Calculated properties

| crystal | case | method | remark | result |
|---|---|---|---|---|
| RuB2 on top of diamond(110) | - | r2SCAN with HSE06 band edges | this method failed its lab check | n-type SBH 4.52 eV; p-type SBH 0.78 eV |
| amorphous MgN0.18O0.73 on top of WSe2 monolayer | - | r2SCAN | a learned potential made the glass; this method failed its lab check | dielectric film density 2.819 g/cm³; relative permittivity of the insulating film at optical frequencies 3.378 |
| F-43m ZnSe(110) on P63/mmc YSF(10-10) | - | r2SCAN+rVV10 with HSE06 band edges | - | valence band offset of ZnSe with respect to YSF 0.70 eV; conduction band offset of ZnSe with respect to YSF -0.49 eV |
| Fm-3m HfN(100)/I222 Ag2BaSnSe4(001) | - | r2SCAN+rVV10 with HSE06 band edges | this method failed a lab check: a barrier's change between two metals on one substrate | n-type SBH -0.01 eV; p-type SBH 0.89 eV |
| F-43m GaP(110) on Pn-3m Cu2O(110) | - | r2SCAN+rVV10 | - | work of separation W_sep 1.06 J/m²; shortest film–substrate distance 2.15 Å; interface dipole barrier 0.27 eV |
| Se substituting for Si at the C49-TiSi2(131)/Si(111) interface | 1.3×10¹⁴ per cm² | HSE06 | a nearly equal site gives another shift; an idealized interface; the same calculation in r2SCAN failed its lab check | n-type SBH 0.42 eV; Schottky barrier height for holes 0.73 eV |
| Ni2Si on top of Si(111), with Te segregation | - | r2SCAN with HSE06 band edges | this method failed its lab check | n-type SBH 0.26 eV; p-type SBH 0.86 eV |
| Ni(001) bonded to rock salt-type VN(001) | - | r2SCAN+rVV10 | - | interface spacing 1.98 Å |
| Pd(111) bonded to thortveitite-type Y2Si2O7(111) | - | r2SCAN+rVV10 | this method failed a lab check: a work of adhesion's change between two substrates | work of separation W_sep 1.06 J/m²; work of adhesion (capped at twice the metal surface energy) 1.06 J/m²; contact angle (CA) 116 ° |
| F-43m CdTe(110) on F-43m NdPdBi(110) | - | r2SCAN+rVV10 | - | work of separation W_sep 1.37 J/m²; shortest film–substrate distance 2.81 Å; interface dipole barrier 0.68 eV |
| crystalline Ta3HfN4 on amorphous HfO2 | - | r2SCAN | a learned potential made the glass; this method failed its lab check | effective work function of the metal on the dielectric 4.454 eV |
| interfacial phosphorus impurity on silicon lattice sites, Er3Si5(11-21) on Si(001) | 0.42×10¹⁴ per cm² | r2SCAN | the reference site may not be converged; an idealized interface; this method failed its lab check | E_seg (from bulk Si) -1.09 eV; segregation energy from bulk Er3Si5 -0.51 eV |
| Fm-3m PrH2(111) on R-3c Al2O3(0001) | - | r2SCAN+rVV10 | this method failed a lab check: work of separation | work of separation W_sep 1.39 J/m² |
| P-4m2 AlGaAs2(100) [zincblende (110)] grown on P-4m2 AlInAs2(112) [zincblende (110)], coincidence cell 3 | - | r2SCAN+rVV10 with HSE06 band edges | not checked against measurements | valence band offset of AlGaAs2 with respect to AlInAs2 -0.14 eV; conduction band offset of AlGaAs2 with respect to AlInAs2 0.21 eV |
| amorphous Ta0.8Mg0.2O2.2 on top of Si | - | r2SCAN with hybrid band edges | a learned potential made the glass; this method failed its lab check | conduction band offset of Ta0.8Mg0.2O2.2 with respect to Si 0.893 eV; valence band offset of Si with respect to Ta0.8Mg0.2O2.2 3.902 eV |
| Ir(001) bonded to X1 oxyorthosilicate-type La2SiO5(−101) | - | r2SCAN+rVV10 | - | interface spacing 1.63 Å |
| amorphous Ga0.8Ta0.2O1.7 on top of InAs | - | r2SCAN | a learned potential made the glass; this method failed its lab check | dielectric film density 5.512 g/cm³; relative permittivity of the insulating film at optical frequencies 3.398 |
| Pa-3 ZnSe2(100) on P4/nmm AcOBr(001) | - | r2SCAN+rVV10 | - | work of separation W_sep 0.46 J/m²; shortest film–substrate distance 3.14 Å; interface dipole barrier -0.19 eV |
| Pm-3m PrHg(111) on Pm-3m TaIr3(111) | - | r2SCAN+rVV10 | - | work of separation W_sep 3.22 J/m²; shortest film–substrate distance 2.81 Å; Φ(PrHg) − Φ(TaIr3) -1.85 eV |
| YSb on top of α-Ga2O3(0001) | - | r2SCAN | - | interfacial energy -2.94 J/m² |
| Pnma MoGe2(001) on Fm-3m HfO2(111) | - | r2SCAN+rVV10 | this method failed a lab check: work of separation | work of separation W_sep 1.59 J/m² |
| P-62m CaAgP(10-10) grown on I4/mmm SnF4(001) | - | r2SCAN+rVV10 with HSE06 band edges | - | valence band offset of CaAgP with respect to SnF4 5.59 eV; conduction band offset of CaAgP with respect to SnF4 0.19 eV |
| Hf3Al on amorphous HfSiO4 | - | r2SCAN | a learned potential made the glass | vacuum WF of the gate electrode with the dielectric removed 3.484 eV; unrelaxed W_sep 2.482 J/m² |
| Fm-3m MgO(100) on P6_3/mmc Ru(10-10) | - | r2SCAN+rVV10 | this method missed its lab check | static εzz of the film (z along the normal) 9.83 |